Computed values

Ru in place of Sc at the Σ = 3 (112) symmetric tilt grain boundary (tilt axis [1-10]) in L1_2 Al3Sc (segregation site: most compressed Sc, boundary area per solute atom = 1.64 nm²) was studied in DFT-r2SCAN (remark: not checked against measurements), where its energy change on moving the solute from a substitutional site in bulk Al3Sc to the segregation site equals -1.47 eV. Ru substituting for Sc at the coincidence interface of Al3Sc(111) with O-terminated α-quartz SiO2(0001) (substituting for Sc 1.3 Å from the interface plane, one solute atom per 0.87 nm², matched at 3:4 surface cells, rotated by 30°, SiO2 strained by 1.7% and 1.7%) was studied in DFT-r2SCAN (remark: not checked against measurements; an idealized interface, with no sites tried inside the SiO2; the partner has distorted; a lower structure may exist; the solute relaxes over 1 Å off that site), where its energy change on moving the solute from a substitutional site in bulk Al3Sc to the segregation site equals 0.22 eV. P substituting for Sc at the coincidence interface of Al3Sc(111) with Si-terminated 3C-SiC(111) (substituting for Sc 2.8 Å from the interface plane, one solute atom per 1.16 nm², matched at 4:13 surface cells, rotated by 13.9°, SiC strained by 4.1% and 4.1%) was studied in DFT-r2SCAN (remark: not checked against measurements; an idealized interface, with no sites tried inside the SiC; the solute relaxes over 1 Å off that site), where its energy change on moving the solute from a substitutional site in bulk Al3Sc to the segregation site equals -0.16 eV.